DFT results

compound; symmetry; case; method; remark; result
monoclinic HfO2; P21/c; Ta on Hf's site next to Zr on Hf's site, charge -1, spin 1, about C1 symmetry, nucleus: Hf with 7 O at 2.06 to 2.25 Å, 3.39 Å from the atom with the most spin; PBEsol on HSE06 geometries; -; spin density integrated over the atom's Voronoi cell 0.022 electrons
4H-SiC; -; defect pair of a substitutional boron impurity at the silicon site and a substitutional fluorine impurity at the carbon site (B_Si–F_C), 4H polytype, charge +1, spin 1/2, on the hexagonal site of Si and the quasi-cubic site of C, about C1 symmetry, nucleus: Si with 3 C at 1.84 to 1.85 Å, with the most spin; HSE06; this charge is never the stable one; "spin density integrated over the atom's Voronoi cell 0.411 electrons; s-orbital spin population in the atom's PAW sphere 0.032 electrons; integrated p spin density inside the atomic PAW sphere 0.177 electrons"